According to HSE, a Fe-for-Al substitution (Fe(Al)) in rhombohedral perovskite AlLaO3 (most favourable atomic arrangement for each defect charge) (remark: rough, as the host's stress is far from linear; the spin is unsure; the supercell may bias an open shell's anisotropy; a doubtful electronic state; it may have changed its form; not checked against measurements) has a change in formation energy at -2% biaxial strain in the (001) plane (charge +1, Fermi level at the valence band top) of 8 meV.
At the HSE level, the Ga–La complex (Ga(Al)–La(Al)) in sapphire (Al2O3) (most favourable atomic arrangement for each defect charge) (remark: it may have changed its form; not checked against measurements) shows a change in formation energy at -2% biaxial strain in the (001) plane (charge -2, Fermi level at the valence band top) of 1761 meV.
At the HSE level, F on O's site next to Hf on La's site in hexagonal La2O3 (P-3m1) (in its lowest form at each charge) (remark: the supercell may bias an open shell's anisotropy; it may have changed its form; not checked against measurements) shows a change in formation energy at -2% biaxial strain in the (001) plane (charge -1, Fermi level at the valence band top) of 37 meV.